formula & case & method & remark & ΔE (P$_{up}$ state minus P$_{down}$ state) [J/m2] \\
\hline
shorted metal-ferroelectric-metal structure of Pca2_1 Hf$_{0.5}$Zr$_{0.5}$O$_{2}$(111) with Ru(0001) as top and bottom electrodes & 6 cation planes thick, ordered alloy, hcp Ru strained to fit the film, abrupt single-domain model, polarization counted from cubic fluorite, with 1/2 H added for each outermost cation at its top interface & PBEsol with a finer k-mesh on r²SCAN+rVV10 geometries & not checked against measurements & -0.20 \\
shorted ferroelectric capacitor with P4mm BaTiO$_{3}$(001) meeting the terminal Ir plane of IrAl(001) at both interfaces & 16 cation planes thick, ending in TiO2 below and BaO above, CsCl-type IrAl strained to fit the film, abrupt single-domain model & PBEsol with a finer k-mesh on r²SCAN+rVV10 geometries & not checked against measurements; the electrode is strained by up to 6.2% & -0.48 \\
tetragonal PbTiO$_{3}$(001) thin film (space group P4mm) with platinum (001) top and bottom electrodes shorted together & 17 cation planes thick, ending in TiO2, fcc Pt strained to fit the film, abrupt single-domain model, with Hf in place of all the outermost cations at its top interface & PBEsol on r²SCAN+rVV10 geometries & not checked against measurements & -0.93 \\
wurtzite Al$_{0.67}$Sc$_{0.33}$N(0001) thin-film capacitor with its top and bottom Pt(111) electrodes shorted together & 8 cation planes thick, ordered alloy with zigzag chains of the rarer cation, fcc Pt strained to fit the film, abrupt single-domain model, with 1/3 N removed for each outermost cation at its top interface & PBEsol on r²SCAN+rVV10 geometries & not checked against measurements & 0.49 \\
a shorted capacitor of tetragonal (P4mm) PbTiO3 (001) between SrO-ended SrRuO3(001) electrodes & 17 cation planes thick, ending in TiO2, cubic perovskite SrRuO3 strained to fit the film, abrupt single-domain model, with Hf in place of all the outermost cations at its top interface & LDA on r²SCAN+rVV10 geometries & not checked against measurements & 0.40 \\
tetragonal PbTiO$_{3}$(001) thin film (space group P4mm) with vanadium (001) top and bottom electrodes shorted together & 16 cation planes thick, ending in TiO2 below and PbO above, bcc V strained to fit the film, abrupt single-domain model & RPBE on r²SCAN+rVV10 geometries & not checked against measurements; the electrode is strained by up to 7.9% & -0.85 \\
SrRuO$_{3}$/t-BaTiO$_{3}$ (P4mm)/SrRuO$_{3}$ (001) junction with SrO-terminated electrodes at zero bias (short circuit) & 17 cation planes thick, ending in TiO2, cubic perovskite SrRuO3 strained to fit the film, abrupt single-domain model, with Hf in place of all the outermost cations at its top interface & PBEsol with a finer k-mesh on r²SCAN+rVV10 geometries & not checked against measurements & 0.03 \\